Simulation summary

Ba2CN2BrI (Cm, No. 8), at p = 3 GPa by DFT-r2SCAN → lattice constant a 10.60 Å, lattice constant b 4.671 Å, lattice constant c 7.480 Å, density 4.701 g/cm³, mean distance to the nearest neighbour 2.253 Å, shortest distance from Br to its first shell of neighbours 3.305 Å
Mg2SeTe (R3m, No. 160), -3.6% biaxial strain parallel to (0001), zero out-of-plane strain by PET-OMat-S (machine-learned potential) → energy relative to the unstrained cell 23.30 meV/atom, mean in-plane stress, positive in tension -3.635 GPa
TiMoP2 (P-3m1, No. 164) by SOGGA → volume 14.2 Å³ per atom
CaMnSi2O6 (R-3, No. 148), uniaxial ε_[11-20] = -3%, ε⊥ = 0 by DFT-PBEsol (remark: without LO-TO splitting) → top optical phonon 1054 cm⁻¹
Nb2Pd (C2/m, No. 12) by rev-vdW-DF2 → calculated band gap 0.00 eV
Ba2CuO2F2 (I4/mmm, No. 139) by vdW-DF2 → energy of formation -2.94 eV per atom
Hf3Zr2SSe9 (P3m1, No. 156) by r2SCAN+rVV10 → mean electron mass 0.53 electron masses
ZnCu7 (Fm-3m, No. 225) by HLE17 → density of states within about 0.2 eV of the Fermi level 0.283 states/eV per atom
delafossite AgAlO2 (R-3m, No. 166), (0001) in-plane biaxial strain of -1.6% by DFT-PBEsol → lowest optical phonon at the zone centre (negative if imaginary) 95.37 cm⁻¹, mean lattice thermal conductivity at 300 K 55.50 W/(m K), lattice thermal conductivity across the c axis at 300 K 61.54 W/(m K), lattice thermal conductivity along the c axis at 300 K 43.42 W/(m K), mean lattice thermal conductivity at 300 K with a single isotope of each element 56.23 W/(m K)
α-GeTe, [0001]–[1-100] shear strain: +1.5% by HISS+SOC → lowest optical phonon at the zone centre (negative if imaginary) 120.1 cm⁻¹
GeSi5 (P3m1, No. 156), (0001) in-plane biaxial strain of -1.5% by DFT-r2SCAN → energy relative to the unstrained cell 6.758 meV/atom, mean in-plane stress, positive in tension -3.572 GPa
TiWSe2Te2 (P-6m2) by r2SCAN+rVV10 (remark: without LO-TO splitting) → top optical phonon 289 cm⁻¹